Relaxed structures from a DFT study of an O vacancy near the interface of ZrO2/SiO2 on Si(001)

They can include metastable forms and reference structures, such as a clean host or a free molecule. Learned potentials proposed many of the starting structures, and made any amorphous part.

A periodic cell (H8O259Si244Zr66), relaxed in HSE06:
577
Lattice="10.8885 10.8885 0 -10.8885 10.8885 0 1.0815 -0.3679 38.1182" pbc="T T T"
O -2.56 8.113 0.232
O -8.024 13.608 0.167
O 2.863 13.613 0.175
O -2.552 19.002 0.236
Si 2.025 7.069 0.316
Si -1.414 9.263 0.28
Si -6.851 14.737 0.297
Si 4.043 14.733 0.304
Si -1.41 20.156 0.294
Si 1.603 1.724 0.43
Si 1.607 12.613 0.445
Si 2.017 17.936 0.394
Si -3.677 6.972 0.514
Si -6.775 9.386 0.454
Si 4.128 9.409 0.461
Si -3.669 17.864 0.529
Si -1.703 3.57 0.637
Si -3.375 12.683 0.597
Si 7.516 12.679 0.595
Si -1.702 14.46 0.646
Si 0.267 8.142 1.541
Si -8.054 10.942 1.644
Si 0.257 19.032 1.572
Si 3.021 5.475 1.698
Si -2.399 10.901 1.733
Si 2.839 10.947 1.658
Si 8.491 10.904 1.741
Si -5.212 13.669 1.678
Si 5.682 13.665 1.681
Si 3.037 16.344 1.737
Si -2.569 5.384 1.819
Si -5.245 8.189 1.771
Si 5.646 8.193 1.775
Si -2.568 16.272 1.832
Si 0.111 2.76 1.871
Si 0.111 13.646 1.88
Si -1.085 6.796 3.003
Si -9.351 9.533 3.023
Si 1.532 9.527 3.014
Si -6.61 12.268 2.999
Si 4.281 12.271 3.009
Si -1.091 17.681 3.024
Si 1.57 4.167 3.07
Si -6.54 6.797 3.148
Si 4.338 6.795 3.133
Si -3.846 9.57 3.068
Si 7.043 9.571 3.075
Si 1.569 15.044 3.091
Si -1.095 1.294 3.213
Si -3.955 4.107 3.178
Si -1.1 12.177 3.213
Si -3.961 14.993 3.181
Si -7.969 8.188 4.409
Si -2.471 8.162 4.385
Si 2.917 8.187 4.402
Si -5.252 10.915 4.404
Si 5.638 10.916 4.41
Si -7.955 13.634 4.391
Si 2.936 13.63 4.406
Si -2.475 19.052 4.397
Si -2.532 2.708 4.458
Si 0.221 5.489 4.452
Si -10.626 10.835 4.518
Si 0.262 10.831 4.514
Si -2.535 13.594 4.458
Si 0.222 16.375 4.465
Si -5.238 5.464 4.558
Si 5.641 5.467 4.551
Si -1.148 4.093 5.79
Si 4.255 4.081 5.823
Si -3.822 6.835 5.821
Si 1.573 6.843 5.798
Si -6.596 9.543 5.782
Si -1.146 9.495 5.816
Si 4.29 9.54 5.781
Si -9.276 12.264 5.804
Si -3.902 12.25 5.802
Si 1.61 12.257 5.808
Si 6.99 12.253 5.804
Si -1.151 14.978 5.794
Si 4.259 14.971 5.829
Si -3.83 17.722 5.822
Si 1.575 17.733 5.804
Si -1.145 20.386 5.82
Si -2.521 10.884 7.136
Si 8.369 10.886 7.138
Si 0.219 2.729 7.152
Si -2.489 5.448 7.185
Si 2.913 5.472 7.157
Si -5.22 8.19 7.158
Si 0.212 8.156 7.186
Si 5.665 8.19 7.159
Si -7.932 10.908 7.18
Si 2.956 10.904 7.182
Si -5.248 13.617 7.162
Si 0.218 13.614 7.154
Si 5.643 13.617 7.165
Si -2.494 16.336 7.184
Si 2.916 16.361 7.161
Si 0.213 19.046 7.19
Si -1.167 1.363 8.498
Si -3.883 4.083 8.521
Si 1.564 4.115 8.513
Si -6.587 6.811 8.514
Si 4.298 6.809 8.513
Si -9.312 9.531 8.521
Si -3.857 9.546 8.525
Si 1.575 9.528 8.521
Si 7.031 9.546 8.525
Si -1.169 12.249 8.498
Si -6.571 12.267 8.547
Si 4.318 12.265 8.548
Si -3.886 14.97 8.521
Si 1.564 15.002 8.513
Si -1.14 6.806 8.56
Si -1.142 17.694 8.559
Si 2.955 2.784 9.862
Si -5.236 5.446 9.886
Si 0.214 5.441 9.911
Si 5.651 5.445 9.886
Si -7.931 8.182 9.883
Si -2.518 8.176 9.904
Si 2.956 8.18 9.884
Si 8.369 8.176 9.903
Si -5.191 10.911 9.895
Si 0.172 10.868 9.853
Si 5.698 10.911 9.896
Si 11.061 10.87 9.853
Si -2.537 13.595 9.88
Si 8.353 13.597 9.881
Si 2.956 13.672 9.863
Si 0.213 16.329 9.91
Si 1.564 1.38 11.1
Si 1.563 12.267 11.099
Si -1.199 4.085 11.225
Si -3.897 6.816 11.247
Si 1.589 6.82 11.245
Si 6.99 6.815 11.245
Si -6.529 9.534 11.227
Si 4.359 9.532 11.226
Si -1.2 14.973 11.223
Si 1.589 17.709 11.242
Si 4.318 4.106 11.297
Si -1.18 9.538 11.29
Si 9.709 9.539 11.289
Si -3.859 12.247 11.313
Si 7.03 12.247 11.313
Si 4.319 14.994 11.296
Si -7.918 10.975 12.429
Si 2.97 10.974 12.428
Si 0.176 2.654 12.463
Si 0.176 13.542 12.462
Si -2.548 5.463 12.603
Si 2.968 5.516 12.636
Si 0.221 8.172 12.605
Si -2.548 16.352 12.601
Si 2.968 16.405 12.634
Si 0.222 19.061 12.603
Si -5.203 8.178 12.664
Si 5.685 8.177 12.663
Si -2.555 10.849 12.725
Si 8.334 10.849 12.725
Si -5.21 13.619 12.686
Si 5.679 13.619 12.686
Si 1.533 4.044 13.739
Si 1.533 14.932 13.737
Si -9.219 9.605 13.769
Si 1.67 9.605 13.769
Si -1.157 6.818 13.96
Si -6.61 12.205 13.957
Si -1.103 12.212 13.957
Si 4.278 12.205 13.956
Si 9.785 12.212 13.957
Si -1.157 17.707 13.958
Si -6.633 6.921 14.082
Si 4.256 6.92 14.083
Si -3.874 15.012 14.054
Si 7.013 15.012 14.055
Si -3.881 9.478 14.181
Si 7.008 9.478 14.18
Si 2.621 2.521 15.102
Si 0.043 5.18 15.096
Si 2.621 13.409 15.101
Si 0.044 16.069 15.094
Si 0.563 0.185 15.188
Si -2.165 2.967 15.223
Si -7.608 8.779 15.245
Si 3.281 8.779 15.244
Si 0.564 11.073 15.188
Si -2.165 13.857 15.222
Si -5.789 10.404 15.256
Si 5.1 10.404 15.255
Si -5.031 5.766 15.353
Si 5.859 5.765 15.353
Si -2.643 7.846 15.503
Si 8.245 7.846 15.501
O 1.564 1.394 15.629
O 1.563 12.284 15.628
O -1.05 4.085 15.696
O -1.049 14.974 15.695
O -3.823 6.766 15.8
O 7.066 6.766 15.799
H 0.824 5.802 16.187
H 0.825 16.692 16.184
O 3.039 3.325 16.45
O 3.039 14.215 16.448
O 0.322 10.253 16.589
O -2.72 13.098 16.558
O 8.17 13.095 16.56
O 0.322 21.141 16.59
O 2.5 8.664 16.715
H -5.511 10.831 16.657
H 5.378 10.831 16.656
O 2.499 19.552 16.715
O 5.141 5.395 16.767
O 5.137 16.287 16.767
O -1.977 8.1 16.993
O -1.976 18.989 16.991
Si 1.295 9.373 17.562
Si 1.294 20.262 17.563
Si 2.58 3.395 17.998
O -0.847 5.939 18.048
Si 2.581 14.284 17.996
O -4.417 14.428 17.974
O 6.473 14.432 17.967
O -0.845 16.828 18.046
O 1.067 4.009 18.128
Si -3.02 13.617 18.06
Si 7.867 13.618 18.06
O 1.068 14.897 18.127
Si 5.316 4.647 18.178
Si -1.094 7.528 18.24
Si 5.316 15.538 18.177
Si -1.095 18.416 18.239
O 0.344 8.265 18.253
O 0.343 19.154 18.255
O -1.664 3.502 18.533
O -1.663 14.391 18.532
O -8.246 12.807 18.624
O 2.643 12.807 18.621
O 3.824 4.214 18.669
Si -0.388 4.518 18.694
O -8.916 10.274 18.723
O 1.974 10.274 18.722
O 3.824 15.102 18.668
Si -0.387 15.407 18.692
O -3.387 12.401 19.032
O 7.493 12.405 19.035
O -4.956 5.572 19.358
O 5.932 5.571 19.358
Si -8.837 11.654 19.568
Si 2.053 11.654 19.566
O -1.855 7.778 19.679
O -1.859 18.663 19.677
O 0.547 1.245 19.959
O 0.549 12.133 19.959
O -4.245 10.114 20.051
O 6.64 10.116 20.053
O -0.18 4.745 20.271
Si -3.356 11.459 20.329
Si 7.527 11.461 20.331
O -0.18 15.634 20.27
O -1.774 11.139 20.553
O 9.111 11.143 20.55
Si -4.522 5.206 20.876
O -7.961 11.485 20.912
O 2.93 11.485 20.909
Si -4.522 16.095 20.877
Si -0.503 1.027 21.141
Si -0.5 11.915 21.142
O -3.075 4.562 21.159
O -3.075 15.451 21.16
Si -1.691 8.009 21.281
Si -1.692 18.896 21.278
Zr -4.917 8.824 21.367
Zr 5.97 8.825 21.371
O -5.612 15.061 21.519
O 5.276 15.06 21.517
O -4.542 6.673 21.581
O 6.347 6.673 21.582
O -0.522 8.961 21.681
O -3.831 12.128 21.713
O 7.053 12.128 21.716
O -0.521 19.848 21.672
O 3.25 5.775 21.77
O 3.25 16.663 21.765
Zr -1.176 4.476 21.889
Zr -1.176 15.363 21.888
O -0.86 2.417 21.962
O -6.756 8.247 21.977
O 4.132 8.247 21.979
O -0.858 13.304 21.961
O -1.573 6.601 22.131
O -3.043 8.585 22.08
O 7.846 8.584 22.08
O -1.572 17.489 22.13
O 2.849 3.167 22.243
O 2.849 14.054 22.239
Si 3.89 4.382 22.286
O 1.544 7.694 22.266
Si 3.889 15.27 22.282
O 1.543 18.581 22.26
O 0.161 0.29 22.425
O 0.168 11.18 22.427
Si 3.013 7.197 22.483
Si 3.012 18.085 22.478
O -5.509 10.292 22.662
O 5.377 10.293 22.665
Zr -7.756 11.933 22.829
Zr 3.133 11.933 22.825
O 0.386 4.81 23.237
Zr 0.689 9.237 23.222
O 0.389 15.694 23.236
Zr 0.686 20.124 23.216
Zr -3.317 6.647 23.405
O -8.307 9.973 23.371
O 2.585 9.976 23.376
Zr -3.316 17.534 23.405
Zr -4.313 11.764 23.611
Zr 6.573 11.765 23.614
O -6.016 12.835 23.674
O 4.868 12.832 23.681
O 1.599 1.828 23.82
O 1.604 12.717 23.824
O 3.854 4.603 23.939
O -4.426 5.033 23.942
O 3.852 15.492 23.935
O -4.424 15.922 23.946
O -2.041 4.891 24.023
O -2.039 15.776 24.021
Zr -0.46 1.554 24.053
O 3.342 7.218 24.148
O -5.01 7.627 24.146
O 5.879 7.628 24.148
Zr -0.457 12.443 24.054
O -2.477 12.899 24.099
O 8.406 12.901 24.099
O 3.34 18.105 24.144
Zr -6.455 9.217 24.232
Zr 4.433 9.217 24.239
Zr 1.846 3.84 24.254
Zr 1.849 14.728 24.255
Zr -0.471 6.04 24.829
O 0.568 7.848 24.789
O 10.633 10.633 24.85
Zr -0.47 16.925 24.828
O 0.567 18.733 24.781
O -2.173 7.458 24.872
O -0.248 10.636 24.855
O -2.172 18.341 24.874
O -4.658 10.173 24.984
O 6.233 10.172 24.985
Zr 5.028 5.945 25.107
Zr -3.38 14.523 25.145
Zr 7.507 14.525 25.145
Zr 5.027 16.832 25.103
O -7.178 11.211 25.194
O 3.714 11.206 25.211
O 0.108 3.08 25.357
O 0.111 13.968 25.36
O 1.37 5.492 25.559
O -4.316 12.588 25.623
O 6.571 12.586 25.629
O 1.373 16.379 25.557
Zr -6.357 13.093 25.822
Zr 4.53 13.088 25.831
O 2.708 3.028 25.992
O 2.71 13.918 25.998
Zr 2.138 7.318 26.144
O -7.183 8.771 26.138
O 3.707 8.768 26.146
O -5.301 14.913 26.059
O 5.585 14.912 26.057
Zr 2.137 18.21 26.136
O -4.193 6.281 26.452
O 6.696 6.285 26.459
O 3.749 6.033 26.641
O -2.286 9.779 26.632
O 8.603 9.77 26.633
O 3.749 16.922 26.637
O -1.116 6.011 26.705
O -1.109 16.899 26.707
Zr -2.592 7.594 26.883
Zr 8.305 7.587 26.886
Zr -0.367 10.428 26.921
Zr 10.521 10.431 26.917
Zr -4.081 10.666 26.864
Zr 6.814 10.666 26.863
O 1.47 0.79 27.001
O -2.903 3.758 27.045
O 1.287 9.136 27.02
Zr -7.86 10.472 27.035
Zr 3.031 10.468 27.048
O 1.477 11.678 27.014
O -2.901 14.648 27.044
O 1.283 20.024 27.01
O -0.96 1.469 27.169
O -0.95 12.357 27.176
Zr 0.935 2.733 27.26
Zr 0.937 13.621 27.261
O -6.176 11.791 27.463
O 4.715 11.787 27.477
O -4.399 8.846 27.692
O 6.488 8.85 27.702
Zr -4.391 4.92 28.019
Zr -4.386 15.81 28.023
O -0.912 7.953 28.13
O -0.909 18.836 28.139
O 1.894 6.875 28.196
O 1.893 17.765 28.189
O -0.5 3.932 28.328
O -3.627 12.038 28.305
O 7.261 12.03 28.312
O -0.497 14.82 28.334
O 2.251 3.762 28.448
Zr -1.999 13.385 28.548
Zr 8.888 13.385 28.547
O 2.247 14.656 28.456
Zr 3.359 5.47 28.648
O -5.973 14.569 28.603
O 4.909 14.561 28.599
Zr 3.356 16.364 28.639
O -2.866 6.193 28.673
O -2.856 17.077 28.677
Zr -0.936 5.881 28.875
Zr -0.924 16.771 28.883
O -5.687 6.4 28.983
O 5.204 6.408 28.992
O -8.088 9.687 29.016
O 2.802 9.684 29.038
O -0.264 10.34 29.023
O 10.622 10.341 29.017
Zr 0.83 8.518 29.132
Zr 0.836 19.414 29.127
Zr 5.601 12.774 29.35
Zr -5.287 12.773 29.351
O 0.883 1.884 29.525
Zr -5.114 8.339 29.536
Zr 5.783 8.341 29.538
O 0.893 12.77 29.547
O 7.291 14.348 29.561
O -3.587 14.356 29.565
O -5.484 10.504 29.807
O 5.398 10.488 29.831
O -7.166 12.405 30.031
O 3.722 12.397 30.043
O 0.145 6.958 30.256
O 0.167 17.85 30.259
Zr 2.337 2.967 30.356
O -1.648 12.747 30.435
O 9.235 12.743 30.435
Zr 2.345 13.86 30.362
O 2.868 5.097 30.521
O -3.513 8.241 30.548
O 7.387 8.234 30.542
O 2.877 15.994 30.524
Zr -7.282 10.367 30.677
Zr 3.603 10.37 30.695
Zr -0.005 11.372 30.756
Zr 10.884 11.378 30.752
O -1.354 4.63 30.925
O -1.333 15.524 30.945
O 0.919 9.356 31.049
O 0.931 20.261 31.04
O -6.45 8.495 31.066
O 4.435 8.478 31.097
O -5.044 13.39 31.416
O 5.845 13.375 31.419
Zr -2.97 14.143 31.573
Zr 7.909 14.133 31.573
O 1.949 0.871 31.773
O 1.041 3.676 31.845
O 1.958 11.719 31.793
O 1.072 14.575 31.857
Si -0.323 4.495 32.147
Si -3.193 8.429 32.118
Si 7.731 8.429 32.108
O 3.513 3.393 32.229
O 3.524 14.279 32.23
Si -0.294 15.389 32.162
O -3.815 4.936 32.27
Zr 0.247 7.894 32.333
O -3.815 15.829 32.282
Zr 0.295 18.783 32.327
O 2.418 7.199 32.446
O -1.733 7.869 32.375
O -1.021 10.973 32.45
O 2.436 18.106 32.434
O -1.691 18.771 32.36
O -3.442 9.969 32.513
O 7.476 9.97 32.493
O 9.889 10.992 32.462
Zr 2.537 16.077 32.648
Zr 2.476 5.147 32.669
Si -6.06 13.489 32.688
Si 4.83 13.476 32.692
O 0.327 5.827 32.77
O -3.06 12.612 32.81
O 7.825 12.607 32.816
O 0.362 16.721 32.781
O -4.378 7.598 32.94
O 6.558 7.599 32.94
O -7.692 9.848 32.872
O 3.207 9.818 32.94
Zr 4.062 7.923 33.095
Si -2.482 11.145 33.113
Si 8.419 11.146 33.113
O -6.637 12.01 33.053
O 4.25 11.996 33.057
O 4.779 5.99 33.245
Zr -6.805 7.974 33.154
Si 2.744 11.35 33.187
Si -8.148 11.374 33.161
O 4.749 16.841 33.161
O -1.107 3.604 33.284
Si -4.495 5.949 33.292
Si 6.43 5.965 33.316
O -1.082 14.498 33.297
O -5.459 14.189 34.031
O 5.432 14.177 34.036
O 0.275 8.742 34.114
O 0.311 19.61 34.131
O 1.927 0.791 34.486
O 1.926 11.672 34.505
O 2.432 5.224 34.583
O 2.439 16.118 34.605
O -3.677 5.853 34.697
O -2.616 10.974 34.735
O 8.271 10.962 34.734
O -3.645 16.737 34.715
Si -0.888 3.44 34.937
Si -0.875 14.331 34.949
O 3.434 18.518 35.006
O 0.631 2.878 35.286
O 0.642 13.767 35.304
O -1.605 7.457 35.444
O 3.496 2.522 35.525
O -1.249 4.904 35.503
Si 2.563 6.61 35.508
O -2.076 13.402 35.459
O 3.498 13.407 35.533
O 8.81 13.39 35.455
O -1.218 15.799 35.52
O -1.6 18.355 35.457
Si 1.966 1.945 35.636
Si -0.111 8.136 35.559
Si -5.771 13.675 35.562
Si 5.122 13.667 35.569
Si 2.461 17.361 35.638
Si -0.114 19.039 35.572
Si -2.387 6.062 35.677
O -4.671 12.462 35.703
O 6.217 12.452 35.712
Si 1.97 12.826 35.652
Si -2.364 16.95 35.697
Si -3.06 12.143 35.757
Si 7.829 12.131 35.758
O 0.99 7.016 35.882
O 0.963 17.895 35.934
O -0.08 9.217 36.805
O -5.444 14.671 36.812
O 5.445 14.668 36.817
O -0.069 20.113 36.817
O 2.929 5.966 37.009
O 1.886 1.244 37.095
O 1.891 12.126 37.11
O 2.889 16.791 37.097
O -3.021 6.007 37.171
O -3.003 16.891 37.186
O -2.727 11.687 37.259
O 8.165 11.676 37.26
H -0.145 3.623 37.423
H -5.046 9.591 37.362
H 5.87 9.632 37.384
H -0.14 14.517 37.436
O -6.778 7.889 38.094
O 4.125 7.929 38.073
